Relaxed structures from a DFT study of Ca on Al's site next to Ca on Al's site in Al2O3 (R-3c)

They can include metastable forms and reference structures, such as a clean host or a free molecule. Learned potentials proposed many of the starting structures, and made any amorphous part.

A periodic cell (Al74Ca2O114), relaxed in HSE06:
190
Lattice="4.7529 10.9763 -4.3267 7.1293 -9.6043 -4.3267 -11.8822 -1.372 -4.3267" pbc="T T T"
O -0.721 -1.471 -11.892
O 1.644 0.114 -11.915
O -0.923 1.38 -11.917
Al -0.003 0.023 -11.054
Al -2.256 -3.89 -10.9
Al 0.066 -2.686 -10.554
Al -2.382 1.388 -10.573
Al 2.401 1.36 -10.575
Ca -2.345 -6.828 -9.969
O -3.792 -4.128 -9.772
O 0.741 1.286 -9.769
O 3.107 2.86 -9.766
O 0.928 4.117 -9.758
O -1.466 -5.016 -9.683
O 0.965 -4.07 -9.717
O 3.115 -2.841 -9.73
O -1.596 -2.68 -9.715
O -4.004 -1.262 -9.745
O 5.488 -1.273 -9.733
O 0.757 -1.217 -9.73
O -1.438 0.045 -9.735
O 3.308 -0.005 -9.731
O 5.483 1.249 -9.726
O -4.017 1.256 -9.738
O -1.658 2.863 -9.738
O -3.84 4.113 -9.729
O -1.665 5.387 -9.717
Al -4.834 -5.432 -8.87
Al 0.08 -5.445 -8.87
Al 2.394 -1.353 -8.872
Al 7.127 -1.383 -8.89
Al -2.368 -1.292 -8.87
Al -4.75 2.734 -8.899
Al 0 2.748 -8.909
Al 4.747 2.738 -8.901
Al -2.382 6.861 -8.89
Al -4.818 -8.19 -8.364
Al 2.375 -4.074 -8.405
Al -4.759 -0.022 -8.409
Al 0.024 0.022 -8.401
Al 4.755 0.008 -8.399
Al 9.518 0.002 -8.42
Al -2.384 4.12 -8.412
Al 2.379 4.101 -8.418
Al -4.758 8.205 -8.417
Al -2.314 -4.069 -8.332
O -3.092 -8.313 -7.658
O -0.771 -6.765 -7.685
O -3.273 -5.508 -7.639
O 1.452 -5.481 -7.57
O -5.479 -4.23 -7.574
O 3.98 -4.207 -7.559
O 6.402 -2.657 -7.576
O -3.073 -2.626 -7.558
O 1.651 -2.609 -7.563
O -5.58 -1.442 -7.588
O 3.846 -1.377 -7.584
O 8.606 -1.396 -7.569
O -3.101 -0.104 -7.568
O 1.66 -0.098 -7.572
O 6.418 -0.128 -7.572
O -5.43 1.495 -7.58
O -0.747 1.497 -7.603
O 4.031 1.495 -7.587
O 8.781 1.477 -7.573
O 1.45 2.738 -7.605
O 6.212 2.741 -7.582
O -3.292 2.756 -7.571
O -5.48 4.009 -7.566
O -0.736 4.008 -7.606
O 4.037 4.03 -7.609
O 8.757 4 -7.559
O -7.868 5.612 -7.575
O -3.11 5.601 -7.567
O 1.656 5.6 -7.593
O -5.671 6.856 -7.55
O -0.916 6.853 -7.567
O -3.103 8.114 -7.573
O -0.914 -9.64 -7.538
O -5.525 -6.732 -7.496
O -0.689 -4.197 -7.498
O -0.907 -1.336 -7.548
Al -7.067 1.374 -6.762
Al 0.006 5.469 -6.779
Al -7.165 -6.857 -6.709
Al -2.367 -6.863 -6.726
Al 2.347 -6.878 -6.729
Al -4.716 -2.761 -6.722
Al 0.021 -2.708 -6.698
Al 4.738 -2.731 -6.719
Al -2.377 1.381 -6.733
Al 7.134 1.37 -6.725
Al -4.745 5.486 -6.721
Al 4.758 5.497 -6.742
Al -2.364 9.585 -6.714
Al 2.378 1.372 -6.648
Al -7.059 -1.37 -6.251
Al -4.745 2.74 -6.259
Al -0.016 2.732 -6.288
Al 4.772 2.744 -6.278
Al -2.386 6.863 -6.256
Al 2.364 6.887 -6.268
Al 2.363 -9.612 -6.243
Al -4.78 -5.504 -6.235
Al 0.007 -5.454 -6.231
Al 4.663 -5.455 -6.243
Al -2.357 -1.364 -6.232
Al 7.126 -1.371 -6.247
Al 2.386 -1.345 -6.234
Al 7.114 6.847 -6.239
O 3.147 0.093 -5.457
O -8.417 1.035 -5.454
O 0.85 1.377 -5.466
O 3.117 2.71 -5.522
O 0.712 4.237 -5.5
O 3.067 -8.13 -5.398
O 0.894 -6.862 -5.433
O 5.528 -6.894 -5.412
O -1.648 -5.603 -5.434
O 3.057 -5.597 -5.4
O -8.786 -4.033 -5.395
O -4.013 -4.029 -5.424
O 0.731 -3.995 -5.383
O 5.414 -3.977 -5.395
O -6.186 -2.762 -5.399
O -1.455 -2.741 -5.397
O 3.275 -2.731 -5.394
O -8.772 -1.542 -5.426
O -3.985 -1.51 -5.382
O 0.723 -1.487 -5.407
O 5.49 -1.489 -5.412
O -6.269 0.064 -5.38
O -1.652 0.124 -5.4
O -3.82 1.377 -5.407
O 5.7 1.37 -5.43
O -6.418 2.635 -5.433
O -1.665 2.646 -5.422
O -4.05 4.229 -5.41
O 5.493 4.237 -5.436
O -1.501 5.47 -5.432
O 3.296 5.55 -5.422
O 0.729 6.72 -5.378
O 5.475 6.743 -5.394
O 3.094 8.347 -5.4
O 0.921 9.597 -5.397
O 7.484 -5.588 -5.331
Al 2.452 4.153 -4.75
Al 4.703 -8.256 -4.56
Al -2.368 -4.121 -4.575
Al -9.496 -0.086 -4.56
Al -4.693 -0.018 -4.552
Al 0.015 0.005 -4.585
Al 4.742 0.009 -4.582
Al -2.439 4.093 -4.571
Al 4.741 8.222 -4.556
Al 2.361 -4.105 -4.547
Al -0.148 5.46 -4.176
Al 2.362 -6.859 -4.084
Al -4.756 -2.75 -4.083
Al -0.011 -2.726 -4.066
Al 4.72 -2.728 -4.079
Al -7.093 1.283 -4.117
Al -2.371 1.382 -4.095
Al 4.764 5.47 -4.074
Ca 2.317 1.553 -3.7
O -0.809 -1.276 -3.251
O -0.712 1.309 -3.252
O -3.156 2.851 -3.256
O -1.058 4.136 -3.259
O 3.85 4.065 -3.344
O 1.428 4.974 -3.286
O 1.645 -5.384 -3.241
O -0.927 -4.112 -3.249
O 3.817 -4.115 -3.235
O -3.123 -2.872 -3.23
O 1.633 -2.889 -3.22
O -5.462 -1.279 -3.217
O 4.027 -1.269 -3.237
O 1.319 -0.213 -3.206
O -3.295 0.012 -3.233
O -5.484 1.249 -3.234
O 4.317 1.215 -3.227
O 1.371 3.515 -3.244
Al -2.402 -1.374 -2.401
Al 2.378 -1.417 -2.392
Al -0.215 2.817 -2.308
Al -0.012 -0.042 -1.935
O 0.772 1.534 -1.197
O -1.653 -0.109 -1.078
O 0.904 -1.394 -1.033

A periodic cell (Al74Ca2O114, charge -1, net moment 1 μB), relaxed in HSE06:
190
Lattice="4.7529 10.9763 -4.3267 7.1293 -9.6043 -4.3267 -11.8822 -1.372 -4.3267" pbc="T T T"
O -0.726 -1.477 -11.895
O 1.647 0.106 -11.906
O -0.923 1.372 -11.911
Al -0.002 0.006 -11.053
Al 0.013 -2.723 -10.561
Al -2.378 1.381 -10.575
Al 2.394 1.364 -10.573
O 0.737 1.274 -9.76
O 3.105 2.859 -9.758
O 0.925 4.112 -9.752
O -1.482 -5.065 -9.689
O -3.82 -4.126 -9.744
O 0.959 -4.083 -9.719
O 3.112 -2.843 -9.731
O -1.645 -2.735 -9.749
O -4.012 -1.257 -9.747
O 5.478 -1.263 -9.735
O 0.739 -1.241 -9.734
O -1.443 0.03 -9.738
O 3.299 -0.005 -9.728
O -4.012 1.257 -9.737
O 5.479 1.254 -9.725
O -1.655 2.858 -9.734
O -3.834 4.111 -9.728
O -1.661 5.382 -9.717
Al 0.063 -5.456 -8.872
Al -4.823 -5.445 -8.866
Al 2.381 -1.36 -8.879
Al 7.121 -1.371 -8.893
Al -2.369 -1.324 -8.89
Al -4.743 2.732 -8.895
Al 0 2.744 -8.899
Al 4.747 2.743 -8.895
Al -2.379 6.858 -8.887
Al -4.807 -8.207 -8.385
Al -2.326 -4.071 -8.389
Al 2.377 -4.086 -8.407
Al -4.75 -0.023 -8.409
Al 0.017 0.015 -8.403
Al 4.745 0.01 -8.396
Al 9.512 -0.004 -8.413
Al -2.377 4.12 -8.408
Al 2.377 4.105 -8.415
Al -4.762 8.202 -8.412
O -3.094 -8.329 -7.635
O -0.751 -6.765 -7.65
O -3.281 -5.502 -7.621
O 1.457 -5.484 -7.571
O -5.487 -4.238 -7.565
O 3.986 -4.209 -7.558
O -3.072 -2.632 -7.562
O 1.65 -2.617 -7.566
O 6.39 -2.633 -7.577
O -5.572 -1.451 -7.591
O -0.908 -1.351 -7.56
O 3.839 -1.381 -7.587
O 8.585 -1.376 -7.575
O -3.094 -0.109 -7.572
O 1.658 -0.103 -7.576
O 6.405 -0.115 -7.573
O -5.416 1.491 -7.573
O -0.747 1.496 -7.604
O 4.024 1.498 -7.582
O 8.777 1.479 -7.573
O 1.445 2.743 -7.597
O 6.209 2.743 -7.58
O -3.283 2.755 -7.567
O -5.472 4.006 -7.567
O -0.733 4.012 -7.591
O 4.04 4.028 -7.615
O 8.762 3.999 -7.561
O -7.849 5.606 -7.582
O -3.109 5.599 -7.564
O 1.652 5.601 -7.593
O -5.672 6.853 -7.551
O -0.925 6.855 -7.575
O -3.106 8.113 -7.572
O -0.912 -9.642 -7.531
O -5.521 -6.745 -7.501
O -0.696 -4.204 -7.513
O -7.537 -0.161 -7.541
Al 0.002 5.486 -6.755
Al -7.156 -6.862 -6.709
Al -2.37 -6.861 -6.736
Al 2.358 -6.871 -6.727
Al -4.712 -2.771 -6.726
Al 0.016 -2.722 -6.706
Al 4.742 -2.733 -6.723
Al 9.546 -2.677 -6.689
Al -7.049 1.365 -6.743
Al -2.369 1.376 -6.731
Al 7.127 1.374 -6.726
Al -4.75 5.489 -6.72
Al 4.751 5.491 -6.739
Al -2.366 9.584 -6.711
Al 2.374 1.383 -6.65
Al -4.733 2.746 -6.253
Al -0.005 2.748 -6.267
Al 4.75 2.754 -6.262
Al 2.368 6.871 -6.263
Al 2.362 -9.608 -6.242
Al -4.771 -5.508 -6.24
Al 0 -5.467 -6.241
Al 4.692 -5.464 -6.241
Al -7.056 -1.375 -6.244
Al -2.359 -1.371 -6.245
Al 7.132 -1.374 -6.25
Al 2.385 -1.349 -6.243
Al 7.118 6.84 -6.243
Al -2.383 6.861 -6.249
Ca -9.489 2.76 -5.849
O 3.163 0.086 -5.469
O 0.843 1.355 -5.484
O 3.1 2.736 -5.512
O 0.706 4.269 -5.47
O 3.074 -8.129 -5.399
O 0.903 -6.862 -5.429
O 5.553 -6.904 -5.421
O -1.651 -5.604 -5.43
O 3.071 -5.599 -5.401
O -8.783 -4.036 -5.396
O -4.016 -4.028 -5.422
O 0.731 -4.004 -5.39
O 5.419 -3.98 -5.391
O -6.188 -2.763 -5.398
O -1.454 -2.746 -5.405
O 3.275 -2.734 -5.396
O -8.772 -1.539 -5.426
O -3.986 -1.511 -5.386
O 0.721 -1.494 -5.411
O 5.49 -1.491 -5.411
O -6.267 0.062 -5.374
O -1.655 0.117 -5.407
O -8.411 1.057 -5.424
O -3.813 1.378 -5.403
O 5.698 1.377 -5.426
O -6.401 2.631 -5.422
O -1.655 2.648 -5.412
O -4.033 4.233 -5.406
O 5.508 4.233 -5.436
O -1.483 5.492 -5.415
O 3.31 5.523 -5.434
O 5.482 6.741 -5.401
O 0.709 6.767 -5.432
O 3.091 8.339 -5.399
O 0.917 9.606 -5.402
O 7.511 -5.596 -5.333
Al 4.714 -8.257 -4.564
Al -2.37 -4.122 -4.574
Al 2.362 -4.111 -4.552
Al -9.496 -0.079 -4.555
Al 0.004 -0.003 -4.581
Al 4.764 0.002 -4.581
Al -2.406 4.118 -4.565
Al 2.4 4.173 -4.62
Al 4.741 8.213 -4.553
Al -4.689 -0.019 -4.55
Al 2.365 -6.862 -4.084
Al -4.754 -2.752 -4.084
Al -0.011 -2.732 -4.071
Al 4.724 -2.733 -4.081
Al -7.096 1.292 -4.103
Al -2.369 1.384 -4.091
Al -0.061 5.487 -4.134
Al 4.768 5.464 -4.089
Ca 2.36 1.472 -3.764
O 1.616 5.456 -3.366
O -0.925 -4.115 -3.252
O -0.815 -1.29 -3.252
O -3.139 2.857 -3.253
O 1.358 3.279 -3.291
O 3.886 4.055 -3.335
O 1.646 -5.388 -3.243
O 3.819 -4.119 -3.235
O -3.118 -2.87 -3.242
O 1.636 -2.895 -3.225
O -5.463 -1.279 -3.218
O 4.025 -1.269 -3.238
O 1.306 -0.234 -3.2
O -3.295 0.01 -3.234
O -5.477 1.252 -3.23
O -0.725 1.281 -3.248
O -1.025 4.161 -3.248
Al -2.405 -1.382 -2.399
Al 2.374 -1.425 -2.386
Al -0.156 2.807 -2.351
Al -0.016 -0.046 -1.928
O 0.76 1.506 -1.156
O -1.656 -0.119 -1.075
O 0.905 -1.403 -1.03

A periodic cell (Al74Ca2O114, charge -2), relaxed in HSE06:
190
Lattice="4.7529 10.9763 -4.3267 7.1293 -9.6043 -4.3267 -11.8822 -1.372 -4.3267" pbc="T T T"
O -0.733 -1.481 -11.889
O 1.648 0.12 -11.914
O -0.91 1.376 -11.909
Al 0.006 0.004 -11.056
Al 0.02 -2.745 -10.572
Al -2.374 1.37 -10.577
Al 2.384 1.377 -10.576
O -3.9 -1.311 -9.758
O 3.284 -0.028 -9.783
O 0.729 1.258 -9.753
O 5.466 1.257 -9.753
O 3.1 2.866 -9.762
O -1.64 -5.378 -9.738
O -3.821 -4.112 -9.721
O 0.925 -4.116 -9.719
O -1.617 -2.872 -9.729
O 3.098 -2.855 -9.738
O 0.729 -1.262 -9.741
O 5.475 -1.258 -9.745
O -1.439 0 -9.742
O -4.011 1.264 -9.738
O -1.647 2.86 -9.746
O -3.795 4.14 -9.723
O 0.913 4.114 -9.746
O -1.641 5.387 -9.726
Al -4.76 -5.472 -8.873
Al 0.006 -5.492 -8.888
Al -2.327 -1.388 -8.891
Al 2.374 -1.37 -8.895
Al 7.118 -1.362 -8.891
Al -0.005 2.741 -8.898
Al -4.703 2.767 -8.876
Al -2.38 6.865 -8.888
Al 4.744 2.741 -8.818
Al -4.747 -8.217 -8.406
Al -2.366 -4.129 -8.41
Al 2.373 -4.116 -8.404
Al -4.717 -0.07 -8.406
Al 0.006 0.009 -8.41
Al 4.73 0.006 -8.418
Al 9.504 0.004 -8.414
Al -2.363 4.134 -8.411
Al 2.374 4.109 -8.412
Al -4.765 8.234 -8.411
O 3.93 1.441 -7.683
O 6.289 2.695 -7.66
O 4.025 4.101 -7.678
O -0.924 -9.606 -7.592
O -3.099 -8.344 -7.585
O -5.488 -6.752 -7.551
O -0.728 -6.757 -7.591
O -3.295 -5.487 -7.566
O 1.457 -5.496 -7.574
O -5.479 -4.25 -7.558
O -0.717 -4.239 -7.576
O 4.006 -4.222 -7.558
O -3.067 -2.658 -7.552
O 1.647 -2.644 -7.573
O 6.398 -2.629 -7.566
O -0.908 -1.377 -7.574
O 3.838 -1.406 -7.608
O 8.588 -1.359 -7.577
O -3.086 -0.127 -7.566
O 1.644 -0.136 -7.593
O 6.406 -0.131 -7.589
O -5.436 1.499 -7.594
O -0.774 1.487 -7.621
O 8.8 1.486 -7.577
O 1.398 2.74 -7.625
O -3.279 2.762 -7.565
O -0.745 4.017 -7.573
O 8.788 4.007 -7.576
O -7.841 5.613 -7.56
O -3.106 5.612 -7.569
O 1.634 5.598 -7.574
O -0.932 6.863 -7.567
O -3.109 8.129 -7.587
O -5.57 -1.466 -7.529
O -5.459 4.033 -7.515
O -5.665 6.87 -7.545
Al -7.131 -6.861 -6.723
Al -2.373 -6.863 -6.727
Al 2.373 -6.864 -6.724
Al -4.709 -2.791 -6.708
Al 0.007 -2.758 -6.724
Al 4.753 -2.744 -6.728
Al 9.518 -2.707 -6.73
Al -7.07 1.394 -6.725
Al -2.375 1.366 -6.731
Al 2.332 1.377 -6.696
Al 7.145 1.356 -6.744
Al -4.743 5.503 -6.71
Al -0.017 5.493 -6.724
Al 4.755 5.493 -6.744
Al -2.38 9.61 -6.73
Al -7.057 -1.366 -6.26
Al 2.39 -1.365 -6.259
Al -0.001 2.733 -6.253
Al 2.358 -9.59 -6.238
Al -4.754 -5.504 -6.243
Al -0.002 -5.506 -6.24
Al 4.731 -5.476 -6.247
Al -2.376 -1.386 -6.246
Al 7.146 -1.366 -6.241
Al -9.543 2.782 -6.246
Al -4.734 2.764 -6.248
Al 7.113 6.844 -6.241
Al -2.385 6.873 -6.248
Al 2.37 6.861 -6.247
Ca 4.723 2.716 -5.971
O -8.773 -1.465 -5.46
O 3.202 0.074 -5.507
O 0.763 1.262 -5.532
O -8.588 1.362 -5.455
O 2.73 2.746 -5.498
O 3.133 -8.115 -5.436
O 0.93 -6.871 -5.425
O 5.665 -6.852 -5.404
O -1.669 -5.585 -5.445
O 3.101 -5.6 -5.407
O -8.78 -4.006 -5.408
O -4.026 -4.019 -5.401
O 0.723 -4.026 -5.408
O 5.474 -4.02 -5.394
O -6.202 -2.755 -5.39
O -1.459 -2.761 -5.417
O 3.293 -2.755 -5.407
O -4.007 -1.5 -5.38
O 0.72 -1.524 -5.422
O 5.503 -1.547 -5.401
O -6.366 0.117 -5.367
O -1.686 0.097 -5.405
O 5.885 1.101 -5.37
O -3.834 1.378 -5.411
O -6.391 2.633 -5.411
O -1.661 2.637 -5.408
O -4.018 4.234 -5.39
O 0.639 4.282 -5.408
O 5.622 4.491 -5.359
O -1.492 5.515 -5.398
O 3.298 5.509 -5.41
O 0.709 6.772 -5.419
O 5.471 6.844 -5.415
O 3.082 8.349 -5.394
O 0.909 9.616 -5.409
O 7.835 -5.57 -5.341
Al 4.755 -8.232 -4.566
Al -2.375 -4.127 -4.563
Al 2.367 -4.125 -4.56
Al 4.792 -0.065 -4.569
Al -9.505 0 -4.578
Al -4.732 -0.003 -4.551
Al -0.033 -0.044 -4.587
Al -2.378 4.124 -4.559
Al 2.291 4.172 -4.572
Al 4.737 8.25 -4.551
Al 2.376 -6.88 -4.092
Al 4.75 -2.764 -4.085
Al -4.762 -2.746 -4.076
Al -0.01 -2.746 -4.079
Al -7.119 1.361 -4.088
Al -2.373 1.376 -4.088
Al -0.02 5.511 -4.08
Al 4.784 5.521 -4.088
Ca 2.344 1.38 -3.836
O 1.664 -5.38 -3.252
O -0.835 -1.308 -3.264
O 3.845 4.098 -3.286
O 1.651 5.492 -3.264
O -0.934 -4.108 -3.247
O 3.837 -4.12 -3.237
O -3.128 -2.871 -3.237
O 1.647 -2.897 -3.245
O -5.48 -1.263 -3.238
O 4.027 -1.269 -3.25
O 1.274 -0.275 -3.204
O -3.309 0.009 -3.242
O -5.479 1.264 -3.24
O -0.732 1.264 -3.241
O 4.348 1.25 -3.241
O -3.11 2.858 -3.246
O 1.481 3.149 -3.169
O -0.971 4.151 -3.23
Al -2.42 -1.383 -2.402
Al 2.369 -1.426 -2.39
Al -0.06 2.782 -2.378
Al -0.024 -0.044 -1.928
O -1.656 -0.114 -1.079
O 0.736 1.485 -1.117
O 0.911 -1.376 -1.022

A periodic cell (Al74Ca2O114), relaxed in DD-r2SCAN (32.2% exact exchange):
190
Lattice="4.7188 10.8976 -4.2966 7.0782 -9.5354 -4.2966 -11.797 -1.3622 -4.2966" pbc="T T T"
O -0.715 -1.462 -11.812
O 1.633 0.112 -11.836
O -0.914 1.367 -11.838
Al -0.002 0.02 -10.979
Al -2.241 -3.875 -10.833
Al 0.064 -2.67 -10.485
Al 2.386 1.348 -10.505
Al -2.363 1.375 -10.502
Ca -2.332 -6.784 -9.87
O -3.764 -4.101 -9.706
O 0.96 -4.041 -9.653
O 3.095 -2.821 -9.665
O -1.587 -2.665 -9.654
O -3.973 -1.256 -9.681
O 5.45 -1.266 -9.668
O 0.753 -1.211 -9.666
O -1.427 0.043 -9.67
O 3.284 -0.007 -9.666
O -3.986 1.246 -9.673
O 5.445 1.239 -9.661
O 0.738 1.276 -9.705
O -1.644 2.839 -9.673
O 3.086 2.837 -9.701
O -3.812 4.082 -9.664
O 0.922 4.085 -9.694
O -1.651 5.347 -9.652
O -1.449 -4.981 -9.624
Al -4.8 -5.393 -8.811
Al 0.083 -5.408 -8.813
Al 7.077 -1.374 -8.83
Al -2.349 -1.286 -8.812
Al 2.378 -1.345 -8.812
Al -4.715 2.712 -8.839
Al 0.002 2.726 -8.847
Al 4.714 2.716 -8.84
Al -2.363 6.81 -8.83
Al 2.36 -4.047 -8.35
Al -4.723 -0.024 -8.354
Al 9.45 -0.001 -8.364
Al -2.365 4.088 -8.356
Al 2.363 4.07 -8.362
Al -4.722 8.144 -8.363
Al -4.787 -8.133 -8.311
Al -2.295 -4.039 -8.284
Al 0.025 0.02 -8.347
Al 4.721 0.006 -8.343
O -3.069 -8.251 -7.615
O -0.767 -6.721 -7.64
O -3.245 -5.473 -7.595
O -0.739 1.484 -7.552
O 1.442 2.717 -7.552
O -0.728 3.979 -7.553
O 4.008 3.999 -7.558
O -0.906 -9.572 -7.49
O 1.444 -5.445 -7.52
O -5.438 -4.202 -7.523
O -0.683 -4.169 -7.451
O 3.953 -4.178 -7.509
O -3.049 -2.61 -7.509
O 1.64 -2.593 -7.514
O 6.356 -2.639 -7.524
O -5.536 -1.435 -7.538
O 3.82 -1.368 -7.533
O 8.546 -1.39 -7.52
O -0.898 -1.329 -7.5
O -3.077 -0.104 -7.518
O 1.649 -0.097 -7.521
O 6.373 -0.128 -7.523
O -5.389 1.482 -7.53
O 4.002 1.482 -7.535
O 8.719 1.463 -7.523
O -3.266 2.734 -7.521
O 6.169 2.72 -7.532
O -5.44 3.979 -7.516
O 8.696 3.969 -7.509
O -7.81 5.57 -7.527
O -3.086 5.558 -7.517
O 1.645 5.557 -7.542
O -5.629 6.806 -7.501
O -0.907 6.802 -7.517
O -3.08 8.055 -7.523
O -5.485 -6.687 -7.446
Al -7.113 -6.81 -6.664
Al -2.349 -6.815 -6.68
Al 2.331 -6.831 -6.684
Al -4.68 -2.744 -6.677
Al 0.022 -2.691 -6.655
Al 4.704 -2.712 -6.674
Al -7.015 1.363 -6.718
Al -2.357 1.369 -6.688
Al 7.084 1.359 -6.68
Al -4.71 5.446 -6.676
Al 0.007 5.43 -6.73
Al 4.725 5.455 -6.696
Al -2.345 9.514 -6.669
Al 2.362 1.361 -6.597
Al 2.347 -9.545 -6.203
Al -4.745 -5.466 -6.195
Al 0.009 -5.417 -6.192
Al 4.631 -5.418 -6.203
Al -7.005 -1.363 -6.212
Al -2.338 -1.356 -6.193
Al 7.076 -1.363 -6.207
Al 2.369 -1.336 -6.194
Al -4.708 2.718 -6.219
Al -0.013 2.713 -6.246
Al 4.738 2.722 -6.235
Al -2.367 6.812 -6.216
Al 2.349 6.835 -6.228
Al 7.065 6.795 -6.199
O 3.097 2.69 -5.48
O 0.71 4.207 -5.457
O 3.046 -8.075 -5.363
O 0.887 -6.815 -5.398
O 5.488 -6.85 -5.378
O -1.635 -5.565 -5.4
O 3.036 -5.559 -5.365
O -8.721 -4.007 -5.36
O -3.981 -4.003 -5.39
O 5.374 -3.951 -5.36
O -6.14 -2.745 -5.364
O -1.443 -2.724 -5.364
O 3.251 -2.713 -5.359
O -8.707 -1.533 -5.393
O 0.718 -1.479 -5.373
O 5.452 -1.479 -5.377
O -1.637 0.12 -5.365
O 3.125 0.09 -5.419
O -8.354 1.019 -5.426
O -3.79 1.365 -5.371
O 0.846 1.368 -5.426
O 5.661 1.358 -5.396
O -6.369 2.614 -5.398
O -1.651 2.627 -5.387
O -4.018 4.197 -5.375
O 5.455 4.204 -5.399
O -1.489 5.431 -5.396
O 3.273 5.508 -5.385
O 5.438 6.694 -5.359
O 3.073 8.284 -5.366
O 0.915 9.527 -5.363
O 7.421 -5.547 -5.299
O 0.728 -3.97 -5.349
O -3.953 -1.501 -5.347
O -6.22 0.059 -5.345
O 0.725 6.672 -5.344
Al 2.437 4.123 -4.709
Al 0.019 0.003 -4.555
Al 4.709 0.008 -4.553
Al 4.67 -8.201 -4.531
Al -2.349 -4.094 -4.545
Al 2.345 -4.078 -4.517
Al -9.425 -0.089 -4.531
Al -4.656 -0.02 -4.522
Al -2.419 4.064 -4.542
Al 4.709 8.161 -4.527
Al 2.347 -6.812 -4.06
Al -4.72 -2.733 -4.058
Al 4.688 -2.71 -4.055
Al -7.039 1.27 -4.094
Al -2.351 1.37 -4.07
Al -0.143 5.421 -4.147
Al -0.009 -2.708 -4.042
Al 4.731 5.431 -4.048
Ca 2.298 1.549 -3.654
O 3.824 4.036 -3.319
O 1.421 4.951 -3.253
O 1.634 -5.349 -3.221
O -0.919 -4.085 -3.229
O 3.792 -4.088 -3.215
O -3.099 -2.853 -3.211
O 1.622 -2.871 -3.201
O -5.421 -1.272 -3.198
O -0.803 -1.27 -3.231
O 4.001 -1.263 -3.217
O 1.312 -0.219 -3.188
O -3.268 0.01 -3.213
O -5.443 1.239 -3.214
O 4.293 1.205 -3.21
O -0.703 1.299 -3.233
O -3.132 2.828 -3.236
O 1.369 3.505 -3.215
O -1.048 4.105 -3.239
Al -2.383 -1.367 -2.386
Al 2.363 -1.41 -2.379
Al -0.211 2.797 -2.296
Al -0.011 -0.044 -1.927
O 0.772 1.523 -1.197
O -1.639 -0.11 -1.074
O 0.898 -1.385 -1.029
